Calculated properties

PBEsol on HSE06 geometries run on rutile stannic oxide in P42/mnm, Hg_{Sn} center, charge +1, spin 1/2, about C2h symmetry, nucleus: Sn with 6 O at 2.03 to 2.09 Å, 2.03 Å from the atom with the most spin, mean of 2 alike finished: spin density integrated over the atom's Voronoi cell = 0.000 electrons
ωB97M-V/C-PCM//B3LYP-D4 run on aqueous etching of the Ge-Ge bond of a corner GeH-Ge on a ten-atom germanium cage capped with H (a cluster model of a (111) germanium face) by OH⁻, extra explicit H2O: 3, etchant: 1 mol/L, pathway: direct, no adduct (remark: this method missed its lab check; the change with temperature is unreliable; ωB97M-V's barriers for Ge and SiGe are far above those from measured etch rates) finished: log10 of the Eyring rate constant per bond (s⁻¹) at 80 °C and 1 M etchant = -5.4
LAK on r2SCAN geometries run on indium gallium oxide (amorphous, 1 In per 5 Ga), O atom (of a hydroxyl; neighbours Ga at 1.94 Å (which has 5 O), Ga at 2.02 Å (5 O); H at 0.974 Å; 0.97 Å from the defect) at interstitial H (charge +1; as a hydroxyl; nearest metals Ga at 2.4 Å, Ga at 2.5 Å, Ga at 2.9 Å, In at 3.0 Å and Ga at 3.1 Å) (remark: such values missed their lab check; a learned potential made the glass; includes a lasting rearrangement of the glass) finished: ¹⁷O quadrupole coupling constant (C_Q) = -6.06 MHz, η_Q = 0.62
r2SCAN on HSE06 geometries run on wurtzite GaN in P63mc, F on N's site next to Mg on Ga's site, charge 0, spin 1/2, about C1 symmetry (remark: this charge is never the stable one) finished: net spin magnetization summed over all F sites = 0.12 electrons, net spin magnetization summed over all Ga sites = 0.49 electrons, net spin magnetization summed over all Mg sites = 0.03 electrons, net spin magnetization summed over all N sites = 0.36 electrons
RPBE//rev-vdW-DF2 run on reaction Pt(acac)2(g) + 2 BH3(g) → Pt(s) + 2 BH2OC(CH3)(CHC(CH3)(O))(g) + H2(g), acac: acetylacetonate (remark: this method missed its lab check, putting depositions too far uphill) finished: ΔE_elec of reaction = -4.48 eV, reaction free energy at 200 °C with each gas at 1 bar = -4.32 eV, reaction free energy at 300 °C with each gas at 1 bar = -4.30 eV, reaction free energy at 400 °C with each gas at 1 bar = -4.28 eV
RPBE on r2SCAN geometries run on RuTi in Pm-3m, palladium diffusion by exchange with a vacancy, substituting for Ti, as a complex with a vacant Ti site (remark: not checked against measurements; may not be converged with the cell's size) finished: solute–vacancy binding energy (positive = attractive) = -0.32 eV
DD-PBE0 on HSE06 geometries run on monoclinic hafnium dioxide, Lu_{Hf}–Zr_{Hf} pair, charge +1, spin 1, about C1 symmetry, nucleus: O with 2 Hf at 2.12 to 2.13 Å, 1 Zr at 2.17 Å and 1 O at 2.34 Å, 5.04 Å from the atom with the most spin finished: a_iso(¹⁷O) = -25.6 MHz, anisotropic part b of the ¹⁷O hyperfine interaction (A∥ = a_iso + 2b) = -36.3 MHz, quadrupolar coupling constant χ of oxygen-17 = -7.59 MHz, spin density integrated over the atom's Voronoi cell = 0.457 electrons
DFT-r2SCAN run on polar orthorhombic (Pca21) HfO2 with Er on 6.25% of the cation sites and compensating vacancies on 1.56% of the O sites, (111) film at 0% biaxial strain, one quasi-random Hf30Er2O63 cell, lowest unconstrained path found for polarization reversal in 32 formula units (remark: not checked against measurements) finished: energy barrier to polarisation reversal, ΔE_b = 45.8 meV per formula unit
rev-vdW-DF2 run on HCHO adsorbed on Ru(0001) precovered with 1.9 (EtCp) per nm², 1.59 nm² cell finished: change in surface work function after adsorption = -0.04 eV
ωB97M-V//r2SCAN+rVV10 run on unpassivated AlN(10-10) surface, reaction Si2Cl6 → SiCl3* + SiCl3* (dissociative adsorption; SiCl3 = trichlorosilyl), surface supercell of 0.93 nm² (remark: not checked against measurements) finished: reaction energy ΔE, separated reactants → product = -3.65 eV
r2SCAN+rVV10 run on amorphous SiO2 with a surface OH density of 4.1 nm⁻², band of the twist of CH2 bonded to C and O (one mode per cell) at the reacting site after the step O-H* + SiMe3(OEt) → O-SiMe2(OEt)* + CH4, simulation cell of 1.5 nm² (remark: not checked against measurements; one small patch, and a learned potential made the glass; the product may have lower forms) finished: infrared intensity per cell for polarization perpendicular to the surface = 2.4 km/mol
DFT-HSE06 run on θ-aluminium oxide, F_{O}–F_{O} pair, charge +1, spin 1/2, on the O site with 3 Al at a mean 1.83 Å and the O site with 3 Al at a mean 1.79 Å, about C1 symmetry, nucleus: O with 3 Al at 1.75 to 1.86 Å, 3.39 Å from the atom with the most spin (remark: this charge is never the stable one) finished: a_iso(¹⁷O) = -67.8 MHz, anisotropic part b of the ¹⁷O hyperfine interaction (A∥ = a_iso + 2b) = -6.69 MHz, quadrupolar coupling constant χ of oxygen-17 = 3.07 MHz, quadrupolar asymmetry parameter η_Q = 0.12, spin density integrated over the atom's Voronoi cell = 0.056 electrons, net s-electron spin within the atom's projector augmented-wave sphere = 0.007 electrons
rev-vdW-DF2 run on SiH2CH3 on Si-precovered (15.6 nm⁻²), Si-terminated NiSi2(111), A = 1.15 nm² (remark: the surface itself rearranges; the layer rearranges into a lower form than its reference) finished: net adsorbate charge (Bader partitioning of the electron density) = 0.20 e, change in surface work function after adsorption = -0.48 eV, highest harmonic vibrational frequency of the adsorbate = 3022 cm⁻¹
DFT-r2SCAN run on carbon in Fd-3m, O_{C}–Sn_{C} pair, charge -2, C1 but nearly Cs symmetry, atom: the defect's O, with 1 C and 1 Sn as neighbours finished: ω_E (stiffest axis, all other atoms clamped) = 1320 cm⁻¹, Einstein-oscillator wavenumber ν̃_E for one atom vibrating along its second-stiffest axis in an otherwise rigid lattice = 764 cm⁻¹, single-atom vibrational frequency in the softest direction with all other atoms frozen = 317 cm⁻¹
LC-ωPBE-D3(BJ)/SMD//B3LYP-D4 with no outer waters run on aqueous conversion of [WCl(OH)4(H2O)]⁻ (octahedral, triplet) to [WOCl(OH)2(H2O)]⁻ (trigonal bipyramidal, singlet), balanced with H2O(l) (remark: not checked against measurements) finished: ΔG⦵ at 25 °C = 57.0 kJ mol⁻¹
DFT-HSE06 run on zinc-blende indium(III) phosphide in F-43m, In_{P} center, spin-polarized, total moment 2 μB at charge state 0 and 1 μB at charge state -1 finished: trap level E_t − E_v (0/−1) = 1.00 eV, trap depth E_c − E_t (0/−1) = 0.35 eV